[DFT-PBE] Cd3SeTe2 (P6_3mc): relative energy vs. the P3m1 ordering with 33% heteroatomic pairs = -0.018 meV/atom
[hybrid DFT (HSE06)] ScInN2 (P4/mmm): calculated Eg^dir = 1.540 eV
[PBE+rVV10L] wurtzite CdTe (P63mc): bulk modulus B0 = 38 GPa [observed: CdTe (4-coordinated): bulk modulus = 42 GPa]
[DFT-PBEsol] SiTi (Fm-3m), -1.5% biaxial strain in the (001) plane: calculated bandgap energy = 0.00 eV [observed: unstrained SiTi (Pnma): band gap = 0 eV (metallic, no gap)]
[PET-MAD-S 1.6 (machine-learned potential)] K6SbBi (P-6m2): lowest Γ-point phonon frequency excluding acoustic modes (imaginary reported as negative) = 35.76 cm-1
[DFT-PBE] Ir3TiO8 (C2/m), ε_[010] = +2.4%, uniaxial: volume per atom = 11.0 Å^3/atom
[SevenNet-l3i5 (machine-learned potential)] ordered K0.5Rb0.5Fe2As2 (Cmmm): Voigt–Reuss–Hill shear modulus = 21.88 GPa, E_Hill = 57.03 GPa
[DFT-PBE] MnMo (R-3m) (remark: not the ground state): volume per atom = 14.0 Å^3/atom
[DFT-PBEsol] In2Sc4YN7 (Cm), ε_[010] = +2.4%, uniaxial: effective mass of electrons = 0.38 m0
[DFT-PBEsol] Zr3Nb3CN5 (Cm), on the lattice of Ta3Nb3CN5: average DOS within approximately ±0.4 eV of the Fermi level = 0.345 states/eV per atom
[DFT-PBE] niobium(IV) oxide, atomically thin sheet: workfunction = 5.38 eV
[optB88-vdW] Co3Pd3Si2Ge (Pm): calculated bandgap energy = 0.00 eV